Computed values

- CuSnO2 (Imma): HSE06+D3 (remark: not the ground state) magnetic moment 0.2 μB per atom
- PtRhNiAl3 (P4mm), -1.2% uniaxial strain along [110]: SevenNet-l3i5 (machine-learned potential) volume 14 Å³ per atom
- NaLiZnO2 (P3m1), uniaxial strain ε = -1.2% along [0001]: r²SCAN hole mass (harmonic mean over directions) 1.150 m_e, energy relative to the unstrained cell 0.576 meV/atom, uniaxial stress, positive in tension -1.279 GPa
- InSn2TaO6 (Fm-3m): SevenNet-0 (machine-learned potential) lowest optical phonon at the zone centre (negative if imaginary) -199.7 cm⁻¹